[r²SCAN+rVV10 with HSE06 band edges] Ga2Te5 in I4/m, I(Te) center, site 8h at 0.19 0.33 0, in the growth that favours it most (remark: further charges may be stable): E_f(q = +1, EF = E_VBM) = 0.49 eV, E_f(q = 0, EF = E_VBM) = 2.00 eV
[HSE06] SnPO3F in P21/c, F(i) center: E(+/−) - E_VBM = 1.75 eV, E_CBM - E(+/−) = 2.71 eV
[HSE06] Cd2P2O7 in P-1, (011) surface, ending in half a plane of O over Cd, from the bulk band edges: ionisation energy = 8.6 eV
[DD-RSH-CAM] CsMgH3 in R-3m, V(H) center, site 18h at 0.14 0.86 0.56 (remark: further charges may be stable): E(+/0) - E_VBM = 3.66 eV, E_CBM - E(+/0) = 1.35 eV, E(0/−) - E_VBM = 4.85 eV, E_CBM - E(0/−) = 0.16 eV